Simulation summary

amorphous Ga-Zn oxide (Ga:Zn = 1:1), O atom (neighbours Ga at 1.89 Å (which has 3 O), Zn at 1.92 Å (4 O), Zn at 2.05 Å (4 O), Ga at 2.29 Å (5 O); 2.84 Å from the defect) at an O vacancy holding one H (charge 0; as H on metal; the missing O was bonded to 3 Ga; nearest metals Ga at 1.9 Å, Ga at 2.0 Å, Ga at 2.4 Å, Zn at 2.9 Å and Zn at 3.4 Å) by LAK on r2SCAN geometries (remark: a learned potential made the glass; it may ionize in a larger cell; this form is never the stable one in HSE06) → net s spin on the atom (in its PAW sphere) 0.005 electrons, net p spin on the atom (in its PAW sphere) 0.036 electrons
amorphous In-Ga-Zn oxide (In:Ga:Zn = 1:2:1), O atom (neighbours Ga at 1.83 Å (which has 3 O), Ga at 1.88 Å (4 O), Ga at 2.00 Å (5 O); 2.79 Å from the defect) at an O vacancy (charge +1; the missing O was bonded to 3 Ga; nearest metals Ga at 1.8 Å, Ga at 1.9 Å, Ga at 2.2 Å, Zn at 2.8 Å and Ga at 3.5 Å) by HSE06 on r2SCAN geometries (remark: a learned potential made the glass; this form is never the stable one in HSE06) → net s spin on the atom (in its PAW sphere) 0.006 electrons, net p spin on the atom (in its PAW sphere) 0.055 electrons
a-InGaZnO₄ cooled at a rate of 270 × 10¹² K/s, In atom (neighbours O at 2.06, 2.08, 2.12, 2.22, 2.41 and 2.44 Å; nearest metal Zn at 2.99 Å; 5.47 Å from the defect) at an O vacancy holding one H (charge 0; as H on metal; the missing O was bonded to 1 In, 1 Ga and 1 Zn; nearest metals Ga at 1.3 Å, Zn at 2.2 Å, In at 2.3 Å, In at 3.1 Å and Ga at 3.5 Å) by DFT (r2SCAN) (remark: a learned potential made the glass; it may ionize in a larger cell; this form is never the stable one in HSE06) → net s spin on the atom (in its PAW sphere) 0.002 electrons, net p spin on the atom (in its PAW sphere) 0.000 electrons, net d spin on the atom (in its PAW sphere) 0.000 electrons
a-InGaO (In:Ga = 1:1), O atom (neighbours Ga at 1.84 Å (which has 4 O), Ga at 1.84 Å (3 O), Ga at 2.06 Å (6 O); 3.72 Å from the defect) at an O vacancy holding one H (charge 0; as H on metal; the missing O was bonded to 1 In and 2 Ga; nearest metals Ga at 2.0 Å, Ga at 2.3 Å, In at 2.4 Å, In at 2.7 Å and In at 3.5 Å) by DFT (r2SCAN) (remark: a learned potential made the glass; this form is never the stable one in HSE06) → net s spin on the atom (in its PAW sphere) 0.005 electrons, net p spin on the atom (in its PAW sphere) 0.076 electrons
a-InGaZnO (In:Ga:Zn = 1:3:2), Zn atom (neighbours O at 1.97, 2.00 and 2.01 Å; nearest metal Ga at 2.65 Å; 1.93 Å from the defect) at an O vacancy with one H 4.2 Å away (charge 0; as H on metal; the missing O was bonded to 2 In and 1 Ga; the metals nearest to the vacant site are Ga at 1.9 Å, Zn at 1.9 Å, Zn at 2.3 Å, In at 3.1 Å and Ga at 3.8 Å) by LAK on r2SCAN geometries (remark: a learned potential made the glass; this form is never the stable one in HSE06) → net s spin on the atom (in its PAW sphere) 0.051 electrons, net p spin on the atom (in its PAW sphere) 0.043 electrons, net d spin on the atom (in its PAW sphere) 0.004 electrons
amorphous In-Ga oxide (In:Ga = 1:5), Ga atom (neighbours O at 1.90, 1.91, 1.97, 2.00 and 2.03 Å; H at 2.02 Å; nearest metal Ga at 2.81 Å; 1.86 Å from the defect) at an O vacancy holding one H (charge 0; as H on metal; the missing O was bonded to 3 Ga; nearest metals Ga at 1.9 Å, Ga at 1.9 Å, Ga at 2.5 Å, Ga at 3.3 Å and Ga at 3.5 Å) by HSE06 on r2SCAN geometries (remark: a learned potential made the glass; this form is never the stable one in HSE06) → net s spin on the atom (in its PAW sphere) 0.004 electrons, net p spin on the atom (in its PAW sphere) 0.004 electrons, net d spin on the atom (in its PAW sphere) 0.002 electrons
a-InGaZnO (In:Ga:Zn = 10:1:1), O atom (neighbours Zn at 1.92 Å (which has 4 O), Ga at 1.94 Å (4 O), In at 2.24 Å (4 O), In at 2.28 Å (5 O); 3.47 Å from the defect) at an O vacancy holding one H (charge 0; as H on metal; the missing O was bonded to 2 In and 1 Ga; nearest metals In at 2.1 Å, Ga at 2.2 Å, In at 2.4 Å, Zn at 3.8 Å and In at 3.9 Å) by LAK on r2SCAN geometries (remark: a learned potential made the glass; it may ionize in a larger cell; this form is never the stable one in HSE06) → net s spin on the atom (in its PAW sphere) 0.007 electrons, net p spin on the atom (in its PAW sphere) 0.066 electrons
amorphous Ga-Zn oxide (Ga:Zn = 5:1), Ga atom (neighbours O at 1.81, 1.84 and 1.86 Å; nearest metal Ga at 2.84 Å; 1.74 Å from the defect) with the most spin in its sphere at an O vacancy with one H 2.3 Å away (charge 0; as H on metal; the missing O was bonded to 3 Ga; the metals nearest to the vacant site are Ga at 1.6 Å, Ga at 1.7 Å, Ga at 1.9 Å, Zn at 3.2 Å and Ga at 3.3 Å) by HSE06 on r2SCAN geometries (remark: a learned potential made the glass; this form is never the stable one in HSE06) → net s spin on the atom (in its PAW sphere) 0.087 electrons, net p spin on the atom (in its PAW sphere) 0.098 electrons, net d spin on the atom (in its PAW sphere) 0.012 electrons
a-GaZnO (Ga:Zn = 2:1), H atom (neighbours Zn at 1.71 Å (which has 3 O), Ga at 1.84 Å (3 O); nearest O at 2.47 and 2.51 Å) at an O vacancy with one H 3.0 Å away (charge 0; as H on metal; the missing O was bonded to 2 Ga and 2 Zn; the metals nearest to the vacant site are Ga at 1.9 Å, Zn at 2.1 Å, Ga at 2.1 Å, Zn at 3.2 Å and Ga at 3.2 Å) by LAK on r2SCAN geometries (remark: a learned potential made the glass; this form is never the stable one in HSE06) → net s spin on the atom (in its PAW sphere) 0.021 electrons
amorphous Ga₂O₃ (a-Ga₂O₃), H atom (neighbours Ga at 1.58 Å (which has 2 O); nearest O at 2.26 and 2.66 Å) at an O vacancy with one H 2.1 Å away (charge 0; as H on metal; the missing O was bonded to 2 Ga; the metals nearest to the vacant site are Ga at 1.2 Å, Ga at 2.2 Å, Ga at 3.2 Å, Ga at 3.5 Å and Ga at 3.5 Å) by DFT (r2SCAN) (remark: a learned potential made the glass; this form is never the stable one in HSE06) → net s spin on the atom (in its PAW sphere) 0.078 electrons
amorphous In-Ga-Zn oxide (In:Ga:Zn = 2:1:2), In atom (neighbours O at 2.08, 2.13, 2.16, 2.17 and 2.19 Å; nearest metal Ga at 3.07 Å; 2.22 Å from the defect) at an O vacancy with one H 3.3 Å away (charge 0; as H on metal; the missing O was bonded to 1 In, 1 Ga and 1 Zn; the metals nearest to the vacant site are In at 1.7 Å, Zn at 2.1 Å, In at 2.2 Å, Ga at 3.4 Å and In at 3.5 Å) by DFT (r2SCAN) (remark: a learned potential made the glass; this form is never the stable one in HSE06) → net s spin on the atom (in its PAW sphere) 0.011 electrons, net p spin on the atom (in its PAW sphere) 0.016 electrons, net d spin on the atom (in its PAW sphere) 0.009 electrons
amorphous Ga-Zn oxide (Ga:Zn = 1:5), Zn atom (neighbours O at 1.95 and 2.00 Å; H at 1.64 Å; nearest metal Ga at 3.08 Å; 1.64 Å from the defect) at an O vacancy holding one H (charge 0; as H on metal; the missing O was bonded to 4 Zn; nearest metals Zn at 1.9 Å, Zn at 2.0 Å, Zn at 2.1 Å, Zn at 2.4 Å and Zn at 3.6 Å) by HSE06 on r2SCAN geometries (remark: a learned potential made the glass; this form is never the stable one in HSE06) → net s spin on the atom (in its PAW sphere) -0.003 electrons, net p spin on the atom (in its PAW sphere) 0.007 electrons, net d spin on the atom (in its PAW sphere) 0.005 electrons